Formula & Symmetry & System & Theory & Remark & Result \\
\hline
the aqueous cleavage of the Ge-F bond of [GeF5-F]²⁻ by water & - & 3 further explicit waters, in pure water, dissociative path & LC-ωPBE-D3(BJ)/SMD//B3LYP-D4 & this method missed its lab check; continuum solvation is poor at so high a charge & Gibbs free energy barrier at 25 °C (largest rise from the reactants or any preceding minimum) 96.0 kJ/mol; decadic logarithm of the Eyring–Polanyi rate per bond in s⁻¹ at 25 °C in neat water -4.0 \\
InGaZnO4 & P2/m & Al on Zn's site next to N on O's site, Ga and Zn ordered in rows, charge +1, spin 1/2, on the O site with 2 Ga and 2 Zn at a mean 2.03 Å, about Cs symmetry, nucleus: Al with 4 O at 1.79 to 2.22 Å and 1 N at 1.91 Å, part of the defect, 1.91 Å from the atom with the most spin & DD-PBE0 on HSE06 geometries & the isotropic part lacks core polarization & isotropic hyperfine parameter a for ²⁷Al -32.9 MHz; ²⁷Al anisotropic hyperfine constant b (A∥ = a + 2b) 0.90 MHz \\
freestanding anatase (I41/amd) TiO$_2$ (100) slab with 8 cation layers & - & 2×1 slab, coverage of 4 H$_2$O per 72 Å² on each face & r²SCAN+rVV10 & not checked against measurements & cation layer 1–2 spacing change vs. bulk (layer 1 at surface, avg. of both sides) -3.0 %; cation layer 2–3 spacing change vs. bulk (layer 1 at surface, avg. of both sides) 2.5 %; cation layer 3–4 spacing change vs. bulk (layer 1 at surface, avg. of both sides) -1.2 %; cation layer 4–5 spacing change vs. bulk (layer 1 at surface, avg. of both sides) 1.3 % \\
Zn(C2H5)2 on bare W(110) & - & molecularly adsorbed at 0.88 per nm² & r²SCAN+rVV10 & at best metastable, as a reacted form is lower in r2SCAN+rVV10 & shortest Zn_ads–W_surf bond distance 2.57 angstrom; shortest C_ads–W_surf bond distance 2.33 angstrom; shortest H_ads–W_surf bond distance 2.17 angstrom; largest Zn-C bond length change, adsorbed minus free molecule 0.318 angstrom; largest C-H bond length change, adsorbed minus free molecule 0.031 angstrom; largest adsorption-induced change in C-C bond length -0.010 angstrom \\
diamond cubic elemental silicon & Fd$\bar{3}$m & B$_{i}$, N↑ − N↓ equivalent to 0 μB at q = +1 and 1 μB at q = 0 & HISS & one charge is never the lowest (negative U); from an extrapolated curve; such values missed their lab check & structural relaxation energy of the q = 0 state from the atomic positions of the q = +1 state 0.84 eV; Huang–Rhys factor in charge state 0, starting from the geometry of charge state +1 36 \\
bilayer of H-MoSTe (Te-Mo-S from the bottom) on MoSe2 midway between AbA BaB and AbA CbC stacking & - & sites labeled bottom to top, uppercase for anions and lowercase for cations, strained to the same lattice parameter & LDA & not checked against measurements & stacking energy relative to AbA BaB 42.83 meV per unit cell; van der Waals gap (distance between facing atomic planes) 3.437 angstrom; potential step ΔV (upper minus lower vacuum) -1259.4 mV \\
a-Al$_2$O$_3$ slab with 7.2 surface OH per nm² & - & reaction O-H* + Ru(EtCp)(dmpd) → O-Ru(dmpd)* + EtCpH (Ru(EtCp)(dmpd) = (2,4-dimethylpentadienyl)(ethylcyclopentadienyl)ruthenium), surface cell area 1.11 nm², p = 10 Pa & transition-state theory on optB88-vdW//r²SCAN+rVV10 & r2SCAN+rVV10 missed its lab check on sticking probabilities; crowded by its periodic images; one patch of a glass that a learned potential made; the slab has a lower form; with estimated vibrations & log10 of the site-normalized net reaction rate in s⁻¹ at 150 °C, with competing channels neglected -15.6; log10 of the site-normalized net reaction rate in s⁻¹ at 250 °C, with competing channels neglected -11.4; log10 of the site-normalized net reaction rate in s⁻¹ at 350 °C, with competing channels neglected -9.6; log10 of the site-normalized net reaction rate in s⁻¹ at 450 °C, with competing channels neglected -8.2 \\
an adatom of Au on free-standing monolayer h-BN & - & - & HSE & such sites, shapes and spins missed their lab check & net spin polarization N_↑ − N_↓ in the +1 charge state 0.0 μB; nearest-neighbour Au–N distance in charge state +1 2.09 angstrom; Bader partial charge on the Au atom, cell charge +1 0.51 e; net spin polarization N_↑ − N_↓ in the 0 charge state 1 μB; nearest-neighbour Au–N distance in charge state 0 2.78 angstrom; Bader partial charge on the Au atom, cell charge 0 -0.04 e \\
bulk GaN (P63mc) in which sulfur occupies 2.78% of the nitrogen positions (impurity density 1.2×10²¹ cm⁻³) & - & non-SOC calculation, ordered array of neutral impurities, host at its undoped r2SCAN lattice constants & HSE06 on r²SCAN geometries & not checked against measurements & band velocity at the Fermi surface normalized to the undoped band's (corrected for the dopant array's band folding) 1.01; unfolded spectral weight at the Fermi wave vector k$_F$ 95 %; projection of the band onto S atoms at the Fermi surface 0.8 %; contribution of the replaced host atom to the band at the Fermi surface before doping 1.8 % \\
tantalum(IV) carbide & Fm$\bar{3}$m & vacancy-mediated migration of aluminum, substituting for Ta, as a complex with a vacant Ta site & r²SCAN & not checked against measurements; activation energies built on it missed their lab check & migration energy for three-dimensional diffusion 4.98 eV; peak energy of the highest impurity–vacancy exchange step, measured from the most strongly bound impurity–vacancy pair 2.10 eV \\
amorphous HfO2 with 6.7 OH per nm² & - & tetrakis(ethylmethylamido)hafnium adsorbed on a full inhibitor layer of acetic acid (bound by AcOH + OH* → C2H3O2* + H2O; 6.7 per nm²), less one molecule per cell,, 1.19 nm² cell & rev-vdW-DF2//r²SCAN+rVV10 & not checked against measurements; crowded by its periodic images; one patch of a glass that a learned potential made & ΔE$_{ads}$ for the molecularly adsorbed state (negative = stable) -0.66 eV \\
reaction TiBr4* + Si* → TiBr3* + SiBr* on Si-terminated C49-TiSi2(021) (axes a < c < b) & - & - & harmonic transition-state theory on r²SCAN+rVV10//rev-vdW-DF2 & the same calculation in rev-vdW-DF2 missed its lab check on barriers; the path may rise further; only an estimate, as no saddle converged & log10 k$_{fwd}$ (s⁻¹ per site, unit coverages) at 200 °C 9.9; log10 k$_{fwd}$ (s⁻¹ per site, unit coverages) at 300 °C 10.3; log10 k$_{fwd}$ (s⁻¹ per site, unit coverages) at 400 °C 10.5 \\
a-In–Ga–Zn–O with cation ratio In:Ga:Zn = 3:1:1 & - & In atom (bonded to 6 O at 2.16 to 2.32 Å), pristine structure from quench run 2 & r²SCAN & such values missed their lab check, which had only other elements; a learned potential made the glass; the sign means little, as η is near 1 & ¹¹⁵In quadrupole coupling C_Q (eQV_zz/h) -149 MHz; η$_Q$ 0.93 \\
hydrogen interstitial defect in amorphous In-Ga-Zn oxide of metal composition In:Ga:Zn = 2:1:2 & - & structure 3, 161 atoms per cell & r²SCAN + transition-state theory & a learned potential made the glass; not checked against measurements & ratio of proton to deuteron diffusivity at 100 °C 1.2; ratio of proton to deuteron diffusivity at 200 °C 1.2; ratio of proton to deuteron diffusivity at 300 °C 1.3; ratio of proton to deuteron diffusivity at 400 °C 1.4 \\
CoCl$_2$(10$\bar{1}$4) plus one CoCl$_2$ unit & - & reaction Co* + 2 Cl* + CH4(g) → CoCl(CH3)(g) + HCl(g) at the added Co atom (originally bonded to 4 Cl), in-plane supercell area: 1.49 nm2 & r²SCAN+rVV10 & this method missed its lab check on which materials etch & energy change of the overall reaction per etched atom 3.37 eV \\
gas-phase reaction Si(OiPr)4 + NH3 → Si(NH2)(OiPr)3 + iPrOH & - & - & ωB97M(2)//PBE0-D3(BJ) & not checked against measurements; the barrier from the reactants' complex may be much higher & enthalpy of activation, ΔH‡, at T = 298 K for a single step, with separated reactants as the zero of enthalpy 126.2 kJ/mol \\